r2SCAN run on CaMg3Ag [No. 65] finished: field gradient Vzz (Ca) = -1.03 ×10²¹ V/m², field gradient's asymmetry (Ca) = 0.63, quadrupole coupling size (Ca) = 1.02 MHz, highest NQR line (Ca) = 0.209 MHz, field gradient Vzz (Ag) = 3.35 ×10²¹ V/m², field gradient's asymmetry (Ag) = 0.62
r2SCAN run on RaBe3O4 [No. 190] finished: hole mass (in the ab plane) = 1.2 m_e, hole mass (along c) = 2.5 m_e
r²SCAN + SOC run on C3H3F3LiNO3S [No. 14] finished: valence spin splitting = 0.00 meV, valence spin splitting coefficient α = 0.00 eV Å, conduction spin splitting = 0.00 meV, conduction spin splitting coefficient α = 0.00 eV Å
r2SCAN run on Hf2C [No. 227] finished: reflectance (450 nm) = 44 %, reflectance (550 nm) = 46 %, reflectance (633 nm) = 51 %, reflectance (650 nm) = 51 %
r²SCAN+rVV10 shifted to the HSE06 gap run on BaUBr6 [Cc] finished: refractive index at 589 nm (at 31° from c) = 1.80, refractive index at 589 nm (at 19° from a) = 1.83, refractive index at 589 nm (along b) = 1.84
r2SCAN run on TcAl4 [No. 8] finished: plasma frequency = 2.07 eV, rms Fermi velocity = 2.54 ×10⁵ m/s, resistivity times mean free path = 33.2 ×10⁻¹⁶ Ω m², lowest plasma frequency = 1.66 eV, highest plasma frequency = 2.56 eV, resistivity times mean free path along best axis = 26.0 ×10⁻¹⁶ Ω m²
r2SCAN run on SrSnSiO5 [No. 15] finished: mean Bader basin volume (Sr) = 16.4 Å³, mean Bader basin volume (Sn) = 9.7 Å³, mean Bader basin volume (Si) = 2.9 Å³, mean Bader basin volume (O) = 14.9 Å³
r2SCAN run on Ti6NbGa5 [No. 71] finished: magnetisation = 0.094 T, spin polarisation at Fermi level = 33 %